Calculated properties

According to HSE12+SOC, ordered Hf1.5Zr3Ti1.5FeSe2 (space group No. 157) has a theoretical E_g of 0.00 eV.

According to HSE06@PBE, ZnSnSe2 (space group No. 122) has a theoretical E_g of 1.12 eV.

At the r²SCAN+SOC level, CuCo3TiTa (space group No. 160) (+0.8% strain applied along the [0001] axis) shows a theoretical E_g of 0.00 eV.

According to DFT (PBEsol), Zr3NbTi2Ge4 (space group Amm2) (+1.6% biaxial strain in the (100) plane) has a theoretical E_g of 0.00 eV.

At the HSE12 level, Ir5Nb2Ta2 (space group No. 71) shows a theoretical E_g of 0.00 eV.

At the hybrid DFT (HSE06) level, Pb2CaTe3 (space group No. 71) (-1% strain applied along the [010] axis) shows a theoretical E_g of 1.68 eV.

According to BEEF-vdW, Ni3Hf3Ge2Si (space group No. 189) (same cell size and shape as Hf3Ti3Ge2Si) has a theoretical E_g of 0.00 eV.

According to DFT (PBEsol), Co2Ti4ScY (space group No. 6) has a theoretical E_g of 0.00 eV.